Computed values

Formula; System; Method; Remark; Result
a-In-Zn-O (cation ratio In:Zn = 2:1); "In atom (neighbours O at 2.11, 2.12, 2.21 and 2.22 Å; H at 1.79 Å; nearest metal In at 3.24 Å; 1.79 Å from the defect) at an O vacancy holding two H (charge +2; as one H on metal and a hydroxyl; the missing O was bonded to 4 In; nearest metals In at 1.9 Å, In at 2.4 Å, In at 2.5 Å, In at 2.9 Å and Zn at 3.5 Å)"; LAK on r2SCAN geometries; "such values missed their lab check, which had only other elements; a learned potential made the glass"; "quadrupole coupling C_Q of ¹¹⁵In 213 MHz; field-gradient asymmetry η 0.83"
a-In-Ga-O (cation ratio In:Ga = 2:1); "In atom (bonded to 6 O; 3.12 Å from the defect) at interstitial H (charge +1; as a hydroxyl; nearest metals Ga at 2.6 Å, In at 2.7 Å, In at 2.8 Å, In at 2.8 Å and Ga at 3.1 Å)"; LAK on r2SCAN geometries; "such values missed their lab check, which had only other elements; a learned potential made the glass"; quadrupole coupling C_Q of ¹¹⁵In -221 MHz